Simulation summary

Formula; Symmetry; Theory; Cell volume per atom [Å3/atom]
Ti4C2SiSn; P-6m2; GGA-PBEsol; 13.6